DFT results

rhombohedral ordered Ge0.125Si0.875 (space group R3), neutral silicon antisite on the germanium site (Si_Ge), 32-atom host supercell, Si-rich regime by r2SCAN+rVV10 (remark: doubtful: it includes the strain energy of another functional's geometry) => formation energy 1.44 eV
MnAl2O4 spinel (space group Fd-3m), neutral Al vacancy, 28-atom cell, from the pure elements by SCAN (remark: doubtful: it includes the strain energy of another functional's geometry) => formation energy 8.26 eV
WMo (space group Imma), neutral W-on-Mo antisite, 36-atom cell, W-rich by MACE-MPA-0 (machine-learned potential) => formation energy 0.00 eV
monoclinic Ga6P2AsSb3 (space group Pm), neutral vacant gallium site (Va_Ga) (site 1 of 6), 24-atom supercell, elemental reference states by PBEsol (remark: doubtful) => formation energy 1.62 eV
monoclinic TaNbO5 (space group Pm), neutral tantalum self-interstitial (Ta_i), 28-atom supercell, elemental reference states by PBE (remark: doubtful: it includes the strain energy of another functional's geometry) => formation energy 1.80 eV
hexagonal RbAu4In6 (space group P-6m2), neutral gold antisite on the indium site (Au_In) (11-fold site), 33-atom supercell, elemental reference states by PBEsol => formation energy 0.34 eV
mullite-type Bi2Al4O9, neutral vacant aluminum site (Va_Al) (6-fold site), 30-atom supercell, elemental reference states by LDA (remark: doubtful: it includes the strain energy of another functional's geometry) => formation energy 12.46 eV
orthorhombic ordered TiGa0.5Al0.5 (space group Pmmm), neutral aluminum antisite on the titanium site (Al_Ti), 32-atom supercell, elemental reference states by PBE => formation energy 0.38 eV
cubic ordered Mg0.5Cd0.5Ag (space group Fm-3m), neutral cadmium antisite on the silver site (Cd_Ag), 32-atom supercell, elemental reference states by PET-OMAD-S (machine-learned potential) => formation energy 0.18 eV
InAlN2 (space group P3m1), neutral In vacancy (site 3 of 3), 36-atom cell, from the pure elements by PET-OMat-S (machine-learned potential) => formation energy 5.57 eV
monoclinic LiGaSiO4 (space group C2/m), neutral hydrogen interstitial (H_i), 28-atom supercell, elemental reference states by r2SCAN => formation energy 2.99 eV
orthorhombic IrO2 (space group Cmmm), neutral vacant oxygen site (Va_O) (site 1 of 2), in-plane strain: +1% biaxial, plane: (110), cell size: 24 atoms, μ_O at the O-rich limit by PBEsol => formation energy 3.67 eV
hexagonal Ru3Ga (space group P63/mmc), neutral gallium antisite on the ruthenium site (Ga_Ru), 24-atom host supercell, Ga-rich regime by PBE (remark: doubtful: it includes the strain energy of another functional's geometry) => formation energy -0.34 eV
rhombohedral MgHf (space group R-3m), neutral vacant magnesium site (Va_Mg), 32-atom host supercell, Hf-rich regime by AM05 (remark: doubtful: it includes the strain energy of another functional's geometry) => formation energy 2.23 eV
NbSiP (space group P4/nmm), neutral P vacancy, 24-atom cell, from the pure elements by LDA (remark: doubtful: it includes the strain energy of another functional's geometry) => formation energy 2.92 eV
trigonal ZnIn6GeN8 (space group P3m1), neutral vacant nitrogen site (Va_N) (site 2 of 4), 32-atom supercell, elemental reference states by PW91 (remark: doubtful: it includes the strain energy of another functional's geometry) => formation energy 2.01 eV
Ge6Si (space group C2/m), neutral Ge vacancy (site 6 of 6), 56-atom cell, Si-rich by LDA (remark: doubtful: it includes the strain energy of another functional's geometry) => formation energy 2.91 eV
orthorhombic ordered Ga0.2Al0.8P (space group Imm2), neutral phosphorus antisite on the aluminum site (P_Al) (site 2 of 2), 30-atom supercell, elemental reference states by r2SCAN => formation energy 3.50 eV
rhombohedral ordered In0.5Al0.5As0.5Sb0.5 (space group R3m), neutral antimony antisite on the aluminum site (Sb_Al), 28-atom supercell, elemental reference states by PBEsol => formation energy 0.50 eV
4H-Ge (space group P63/mmc), neutral Ge vacancy (site 2 of 2), 32-atom cell, from the pure elements by PBEsol (remark: doubtful: it includes the strain energy of another functional's geometry) => formation energy 2.48 eV
BaSrNb2O6 (space group Cmmm), neutral O vacancy (site 2 of 2), 30-atom cell, from the pure elements by PBE (remark: doubtful: it includes the strain energy of another functional's geometry) => formation energy 6.30 eV
zinc-blende InAs (space group F-43m), neutral As-on-In antisite, 32-atom cell, In-rich by PET-OMat-S (machine-learned potential) => formation energy 1.85 eV
orthorhombic SrRuO3 (space group Cmcm), neutral vacant oxygen site (Va_O) (5-fold site), 30-atom supercell, elemental reference states by PBEsol => formation energy 3.63 eV
trigonal SnSSe (space group P3m1), neutral vacant sulfur site (Va_S) (site 4 of 4), 36-atom supercell, elemental reference states by PET-MAD-S 1.6+D3(BJ) (machine-learned potential) => formation energy 1.78 eV
orthorhombic Sc2InN3 (space group Immm), neutral vacant scandium site (Va_Sc), 30-atom supercell, elemental reference states by AM05 (remark: doubtful: it includes the strain energy of another functional's geometry) => formation energy 9.37 eV
rhombohedral ordered Hg0.5Zn0.5Se0.5Te0.5 (space group R3m), neutral copper interstitial (Cu_i), 28-atom supercell, elemental reference states by WC (remark: doubtful: it includes the strain energy of another functional's geometry) => formation energy 1.01 eV
tetragonal Zr2GaBiTe2 (space group P-4m2), neutral gallium antisite on the tellurium site (Ga_Te), 24-atom supercell, elemental reference states by PBEsol => formation energy 1.52 eV
GeH, neutral vacant germanium site (Va_Ge) in a sheet, 36-atom host supercell, Ge-rich regime by PBEsol (remark: doubtful) => formation energy 1.63 eV
zinc-blende InSb (space group F-43m), neutral In interstitial, 32-atom cell, In-rich by PBE (remark: doubtful) => formation energy 1.10 eV
cubic Be4CuCd (space group F-43m), neutral vacant beryllium site (Va_Be), 24-atom supercell, elemental reference states by PET-MAD-S 1.6 (machine-learned potential) => formation energy 0.67 eV
orthorhombic ordered Sn0.25Si0.75O2 (space group Cmmm), neutral hydrogen interstitial (H_i), 24-atom supercell, elemental reference states by MACE-MPA-0 (machine-learned potential) => formation energy 0.66 eV
monoclinic ordered PbS0.6Se0.4 (space group C2/m), neutral vacant lead site (Va_Pb) (site 3 of 3), 30-atom supercell, elemental reference states by LDA (remark: doubtful: it includes the strain energy of another functional's geometry) => formation energy 2.48 eV